Computed values

monoclinic strontium aluminate, ε_biax = -1% in the (010) plane | r2SCAN | onset of strong absorption (10 per μm): 6.434 eV | reflectance at 589 nm: 6.371 % | refractive index at 589 nm: 1.675 | extinction coefficient at 589 nm: 0.000 | refractive index at 193 nm: 2.000 | extinction coefficient at 193 nm: 0.149; vs experimental value: unstrained SrAl2O4 (P21): refractive index = 1.649 (at 589 nm, least principal value)
SeO2 in Pmc21, +1.5% biaxial strain in the (100) plane | PBE0 | onset of strong absorption (10 per μm): 6.380 eV | reflectance at 589 nm: 10.18 % | refractive index at 589 nm: 1.937 | extinction coefficient at 589 nm: 0.000 | refractive index at 193 nm: 3.056 | extinction coefficient at 193 nm: 0.204; vs experimental value: unstrained SeO2 (P42/mbc): refractive index = 1.76 (at 589 nm)
thortveitite-type magnesium pyroarsenate | r2SCAN+rVV10 | onset of strong absorption (10 per μm): 5.477 eV | reflectance at 589 nm: 7.845 % | refractive index at 589 nm: 1.778 | extinction coefficient at 589 nm: 0.000 | refractive index at 193 nm: 1.997 | extinction coefficient at 193 nm: 0.416
In2F3 in #12 | PBEsol | onset of strong absorption (10 per μm): 2.257 eV | reflectance at 589 nm: 20.84 % | refractive index at 589 nm: 2.625 | extinction coefficient at 589 nm: 0.351 | refractive index at 193 nm: 1.241 | extinction coefficient at 193 nm: 0.778
YSc3O6 in R-3 | LDA | onset of strong absorption (10 per μm): 4.353 eV | reflectance at 589 nm: 14.38 % | refractive index at 589 nm: 2.221 | extinction coefficient at 589 nm: 0.000 | refractive index at 193 nm: 2.302 | extinction coefficient at 193 nm: 1.013
AuTlI4 in #12, external pressure of 0.5 GPa | HSEsol | onset of strong absorption (10 per μm): 1.582 eV | reflectance at 589 nm: 34.93 % | refractive index at 589 nm: 2.566 | extinction coefficient at 589 nm: 1.748 | refractive index at 193 nm: 1.535 | extinction coefficient at 193 nm: 1.638
CsO2I in #15 | HSEsol | onset of strong absorption (10 per μm): 4.977 eV | reflectance at 589 nm: 12.29 % | refractive index at 589 nm: 2.079 | extinction coefficient at 589 nm: 0.000 | refractive index at 193 nm: 1.788 | extinction coefficient at 193 nm: 1.177
SbF3 (antimony trifluoride) in #40 | rev-vdW-DF2 | onset of strong absorption (10 per μm): 4.756 eV | reflectance at 589 nm: 9.360 % | refractive index at 589 nm: 1.882 | extinction coefficient at 589 nm: 0.000 | refractive index at 193 nm: 1.833 | extinction coefficient at 193 nm: 0.821; vs experimental value: refractive index = 1.62 (at 589 nm, middle principal value)